Q: What does r²SCAN give for Na3U2TiS6 (C2/m, monoclinic)?
A: The uranium site moment is 2.32 μB and the titanium site moment is 1.25 μB.

Task: estimate the r²SCAN result for Pt2ZrGa (Cmcm, orthorhombic).
Answer: 4p-projected electron count per Ga site in the occupied bands 2.4 and centre of gravity of the occupied Ga 4p states with respect to the Fermi energy -4.09 eV

Q: What does r²SCAN give for Cu6TiGeS8 (F-43m)?
A: The first-neighbor distance r(Cu–S) is 2.27 Å, the first-neighbor distance r(Ge–S) is 2.27 Å and the first-neighbor distance r(Ti–S) is 2.29 Å.

Task: estimate the r²SCAN result for Li4CePu3S8 (R-3m).
Answer: electron effective mass mn* (density of states) 17 m_e, conduction-band effective DOS at 300 K 1.7e+21 cm⁻³, ΔE to next CB (same spin) 0.00 eV, valence band DOS mass 15 m_e, effective valence band density of states (300 K) 1.5e+21 cm⁻³ and VB1–VB2 splitting in the spin channel of the VBM 0.45 eV

Task: estimate the r²SCAN result for YNb2Ru2 (I4/mmm, tetragonal).
Answer: ε″ (interband, 0.5 eV) 68, ε″ (interband, 0.75 eV) 41, ε″ (interband, 1 eV) 25, ε″ (interband, 1.25 eV) 17, ε″ (interband, 1.5 eV) 17 and ε″ (interband, 2 eV) 20

Q: What does r²SCAN give for Nb2FeSi2 (Immm, orthorhombic)?
A: The ε″ (interband, 0.5 eV) is 54, the ε″ (interband, 0.75 eV) is 43, the ε″ (interband, 1 eV) is 37, the ε″ (interband, 1.25 eV) is 31, the ε″ (interband, 1.5 eV) is 24 and the ε″ (interband, 2 eV) is 20.

Task: estimate the r2SCAN+U result for NaPuWMoO8 (I-4, tetragonal).
Answer: abs(m_spin) on Pu (SOC) 4.29 μB and total spin moment M_spin with spin–orbit coupling (SOC) 4.84 μB per formula unit

Task: estimate the r²SCAN result for Cs2Tl2ZnF6 (C2/m, monoclinic).
Answer: calculated minimum direct band gap with spin-orbit coupling 3.89 eV

Task: estimate the r2SCAN+U result for RaWF6 (C2/m).
Answer: abs(m_spin) on W (SOC) 0.91 μB and total spin moment M_spin with spin–orbit coupling (SOC) 1.96 μB per formula unit

Task: estimate the r2SCAN+rVV10 result for Sr2RhAs (Amm2, orthorhombic).
Answer: mean Bader atomic volume of strontium 21.1 Å³, mean Bader atomic volume of rhodium 32.7 Å³ and mean Bader atomic volume of arsenic 32.6 Å³

Q: What does r²SCAN give for VFeBeAl (F-43m, cubic)?
A: The electron band mass is 1.00 m_e.

Task: estimate the r²SCAN result for Mg7Ag2In (P3m1, trigonal).
Answer: orbital-resolved DOS at EF for Ag 4d (eV⁻¹ per Ag atom) 0.020, orbital-resolved DOS at EF for In 5s (eV⁻¹ per In atom) 0.041 and orbital-resolved DOS at EF for In 5p (eV⁻¹ per In atom) 0.62

Task: estimate the HSE06 result for TiBr2 (P63mc).
Answer: calculated bandgap energy 2.6 eV

Q: What does r2SCAN+rVV10 give for GeAsS (Pnna)?
A: The ⟨q_Bader⟩(Ge) is 0.90 e, the ⟨q_Bader⟩(As) is -0.15 e and the ⟨q_Bader⟩(S) is -0.75 e.

Task: estimate the r2SCAN+rVV10 result for Rb2SiCl5F (I4mm).
Answer: first-neighbor distance r(Si–F) 1.65 Å, first-neighbor distance r(Si–Cl) 2.22 Å and first-neighbor distance r(Rb–Cl) 3.39 Å

Task: estimate the r²SCAN result for Co3RuS8 (R-3, rhombohedral).
Answer: C15 -16.1 GPa